First-principles data

[r2SCAN+rVV10 + transition-state theory with a kT/h prefactor] a C dangling bond (backed by three Si) near the interface of SiO2 on the polar faces of 4H-SiC, 0.8 Å into the 4H-SiC from interface 2, the C face, (000-1), of 4H-SiC against SiO2, total charge 0, reaction: C-H + H′2 → C-H′ + HH′ (remark: one path at one site in one model; the same calculation in HSE06 missed its lab check): common logarithm of the forward rate coefficient in s⁻¹, with zero-point correction, at 125 °C = -30.8, common logarithm of the forward rate coefficient in s⁻¹, with zero-point correction, at 400 °C = -12.7, base-10 logarithm of the reverse rate constant (s⁻¹) including zero-point energy at 125 °C = -29.9, base-10 logarithm of the reverse rate constant (s⁻¹) including zero-point energy at 400 °C = -12.2
[r2SCAN+rVV10 + transition-state theory with a kT/h prefactor] defect-free Si-O bonding site near the interface of an a-SiO2 film on a-InGaZnO4 (model 2), 2.1 Å into the amorphous SiO2 from interface 1, total charge 0, reaction: Si-O + HF → Si-F + H-O (remark: one path at one site in one model; may include a change elsewhere in the stack; not checked against measurements): common logarithm of the forward rate coefficient in s⁻¹, with zero-point correction, at 125 °C = -11.2, common logarithm of the forward rate coefficient in s⁻¹, with zero-point correction, at 400 °C = -1.1, base-10 logarithm of the reverse rate constant (s⁻¹) including zero-point energy at 125 °C = 3.7, base-10 logarithm of the reverse rate constant (s⁻¹) including zero-point energy at 400 °C = 7.7
[r2SCAN + transition-state theory with a kT/h prefactor] As dangling bond, one As, one Ga and one In backbond, near the Al2O3/In0.5Ga0.5As(001) interface with As-terminated In0.5Ga0.5As, 1.3 Å into the In0.5Ga0.5As from interface 1, the upper As-terminated (001) face of In0.5Ga0.5As against Al2O3, total charge 0, reaction: As• + H2 → As-H + H (remark: one path at one site in one model; the released atom ends up bonded, not free; the reactants have a lower arrangement; not checked against measurements): common logarithm of the forward rate coefficient in s⁻¹, with zero-point correction, at 125 °C = 2.6, common logarithm of the forward rate coefficient in s⁻¹, with zero-point correction, at 400 °C = 7.0
[HISS + transition-state theory with a kT/h prefactor] oxygen vacancy near the a-Al2O3/a-InGa3Zn2O8 interface, 0.8 Å into the amorphous InGa3Zn2O8 from interface 2, total charge +1, reaction: H in the O vacancy → the vacancy + H on a nearby anion (remark: one path at one site in one model; not checked against measurements): common logarithm of the forward rate coefficient in s⁻¹, with zero-point correction, at 125 °C = -14.2, common logarithm of the forward rate coefficient in s⁻¹, with zero-point correction, at 400 °C = -2.9, base-10 logarithm of the reverse rate constant (s⁻¹) including zero-point energy at 125 °C = 1.6, base-10 logarithm of the reverse rate constant (s⁻¹) including zero-point energy at 400 °C = 6.5
[LC-ωPBE + transition-state theory with a kT/h prefactor] N dangling bond (backed by two Si and one Ga) near the interface of Si3N4 on the polar faces of GaN, 1.4 Å into the amorphous Si3N4 from interface 1, the Ga face, (0001), of GaN against Si3N4, total charge 0, reaction: N• + H2 → N-H + H (remark: one path at one site in one model; the dangling bond's spin starts on another atom; not checked against measurements): common logarithm of the forward rate coefficient in s⁻¹, with zero-point correction, at 125 °C = 5.0, common logarithm of the forward rate coefficient in s⁻¹, with zero-point correction, at 400 °C = 8.5, base-10 logarithm of the reverse rate constant (s⁻¹) including zero-point energy at 125 °C = 3.4, base-10 logarithm of the reverse rate constant (s⁻¹) including zero-point energy at 400 °C = 7.5
[HSE06 + transition-state theory with a kT/h prefactor] Si dangling bond (three O back bonds) near the SiO2/Si(001) interface (model 2), 2.6 Å into the amorphous SiO2 from interface 1, total charge 0, reaction: Si-H + NH3 → Si-NH2 + H2 (remark: one path at one site in one model; an end point may not be fully relaxed; more than one step, with one saddle converged; not checked against measurements): common logarithm of the forward rate coefficient in s⁻¹, with zero-point correction, at 125 °C = -12.6, common logarithm of the forward rate coefficient in s⁻¹, with zero-point correction, at 400 °C = -1.9, base-10 logarithm of the reverse rate constant (s⁻¹) including zero-point energy at 125 °C = -17.1, base-10 logarithm of the reverse rate constant (s⁻¹) including zero-point energy at 400 °C = -4.6
[r2SCAN + transition-state theory with a kT/h prefactor] Si dangling bond with two Si and one O back bonds near the interface of Si(001) with a HfO2/SiO2 stack, 0.5 Å into the Si from interface 4, the lower (001) face of Si against SiO2, total charge 0, reaction: Si-H → bare Si + H in a nearby bond (remark: one path at one site in one model; the bonds that change differ from those named; the same calculation in HSE06 missed its lab check): common logarithm of the forward rate coefficient in s⁻¹, with zero-point correction, at 125 °C = -21.4, common logarithm of the forward rate coefficient in s⁻¹, with zero-point correction, at 400 °C = -7.2, base-10 logarithm of the reverse rate constant (s⁻¹) including zero-point energy at 125 °C = 1.3, base-10 logarithm of the reverse rate constant (s⁻¹) including zero-point energy at 400 °C = 6.3
[r2SCAN + transition-state theory with a kT/h prefactor] a Ge dangling bond (backed by three Ge) near the interface of GeO2 on Ge(001), 1.5 Å into the Ge from interface 2, total charge +1, reaction: Ge-H + H on an anion → bare Ge + H2 (remark: one path at one site in one model; the reactants have a lower arrangement; not checked against measurements): common logarithm of the forward rate coefficient in s⁻¹, with zero-point correction, at 125 °C = 3.5, common logarithm of the forward rate coefficient in s⁻¹, with zero-point correction, at 400 °C = 7.6
[RPBE + transition-state theory with a kT/h prefactor] regular near-interface Si–Si bond in SiO2/Si0.5Ge0.5(001) (Si0.5Ge0.5 pseudomorphic to Si), 1.6 Å into the Si0.5Ge0.5 from interface 1, total charge 0, reaction: Si-Si + H2 → Si-H + H-Si (remark: one path at one site in one model; the reactants have a lower arrangement; not checked against measurements): common logarithm of the forward rate coefficient in s⁻¹, with zero-point correction, at 125 °C = -4.7, common logarithm of the forward rate coefficient in s⁻¹, with zero-point correction, at 400 °C = 2.7
[HISS + transition-state theory with a kT/h prefactor] oxygen vacancy near the interface of silicon (001) with Si4O5N2, 0.3 Å into the amorphous Si4O5N2 from interface 1, total charge 0, reaction: Si-Si + HF → Si-F + H-Si (remark: one path at one site in one model; the reactants have a lower arrangement; not checked against measurements): common logarithm of the forward rate coefficient in s⁻¹, with zero-point correction, at 125 °C = 8.3, common logarithm of the forward rate coefficient in s⁻¹, with zero-point correction, at 400 °C = 10.4